First-principles data

hydrogen interstitial defect in amorphous In-W-Zn oxide of metal composition In:W:Zn = 3:1:2, averaged over 5 sites with In1Zn1 surroundings by HSE06 hybrid DFT (remark: a learned potential made the glass; not checked against measurements) → lowest single-hop barrier from metal-bound H to hydroxyl, charge state -1 1.02 eV
bare Ru(0001) slab, surface Ru atom (bonded to H and 9 Ru, and to C of the adsorbate; level with the adsorbate-free surface's top heavy atom) beside intact adsorbed W(NtBu)2(NMe2)2, adsorption density 0.63 nm⁻² by RPBE ΔSCF on r2SCAN+rVV10 geometries (remark: its lab check passed, but had no case like this; partly dissociated, with a bond stretched by over 18%; at best metastable, as a reacted form is lower) → E_B(Ru 3d5/2) (E_F = 0, calibrated to one experimental line) 279.72 eV, Ru 3d5/2 core-level shift with respect to the substrate line -0.28 eV
zinc-blende GaP (F-43m), Zn on Ga's site next to a vacancy of P, charge +1, spin 1/2, about C3v symmetry, nucleus: P with 4 Ga at 2.36 Å, 5.8 Å from the atom with the most spin, mean of 3 alike by HSE06 hybrid DFT (remark: this charge is never the stable one; the isotropic part lacks core polarization) → eigenvalue of A(³¹P) closest to zero 10.8 MHz, middle principal phosphorus-31 HFC value by magnitude 11.0 MHz, ³¹P A-tensor principal component of greatest magnitude 19.5 MHz
amorphous 2:3:1 indium-gallium-zinc oxide, Ga atom (neighbours O at 1.91, 1.94, 1.95 and 2.01 Å; H at 1.65 Å; nearest metal In at 2.87 Å; 1.65 Å from the defect) at an O vacancy with one H 2.0 Å away (charge -1; as H on metal; the missing O was bonded to 1 In and 2 Ga; the metals nearest to the vacant site are In at 1.5 Å, Ga at 2.0 Å, Ga at 2.6 Å, Zn at 3.3 Å and Ga at 3.4 Å) by HSE06 on r2SCAN geometries (remark: such values missed their lab check; a learned potential made the glass; it may ionize in a larger cell; metals trap two of the electrons, and in HSE06 such forms are almost never as stable as charge +1) → NQCC C_Q for Ga-71 -12.9 MHz, η_Q 0.87
MgCl2(10-14), ligand transfer Cl* + Htfac → tfac* + HCl (tfac = trifluoroacetylacetonate), which hands tfac to a top Mg atom (originally bonded to 5 Cl), 1.56 nm^2 surface supercell by r2SCAN+rVV10 (remark: the saddle may be that of another motion) → O-Mg separation at the saddle point (bond formed in the reaction) 1.99 Å, H-Cl separation at the saddle point (bond formed in the reaction) 1.29 Å, r(H-O) at the TS, bond broken 3.17 Å, Cl-Mg interatomic distance at the saddle point, shorter of two bonds the reaction breaks 2.63 Å, Cl-Mg interatomic distance at the saddle point, longer of two bonds the reaction breaks 3.59 Å, lower bound on the barrier's imaginary frequency along the reaction coordinate at the transition state 93 1/cm
amorphous 1:4:1 indium-gallium-zinc oxide, O atom (neighbours Ga at 1.84 Å (which has 4 O), Ga at 1.87 Å (4 O), Ga at 1.88 Å (4 O); 2.55 Å from the defect) at an O vacancy (charge 0; the missing O was bonded to 3 Ga; nearest metals Ga at 1.4 Å, Ga at 1.7 Å, Ga at 2.4 Å, Ga at 3.5 Å and In at 3.6 Å) by r2SCAN ΔSCF (remark: not checked against measurements; a learned potential made the glass) → O 1s core-level shift (CLS) from the mean O binding energy in the pristine film 0.91 eV
O₂Si≡Si• centre near the SiO2/Si(111) interface, 1.4 Å into the amorphous SiO2 from interface 1, total charge 0, reaction: Si• + HF → Si-F + H by HISS + transition-state theory with a kT/h prefactor (remark: one path at one site in one model; the released atom ends up bonded, not free; not checked against measurements) → lg(k_f/s⁻¹), ZPE-corrected, at 125 °C 9.9, lg(k_f/s⁻¹), ZPE-corrected, at 400 °C 11.4
ZrHfO4 (Pc), oxygen divacancy (VO–VO), on the O site with 2 Hf + 1 Zr neighbours at a mean 2.11 Å and the O site with 2 Hf + 2 Zr neighbours at a mean 2.19 Å, net spin 0 μB at charge -2 and 1 μB at charge -3 by DD-r2SCAN (remark: one charge is never the lowest (negative U); the host also self-traps holes; such values missed their lab check) → full width at half maximum of the emission band at 0 K for hole capture at charge -3 0.48 eV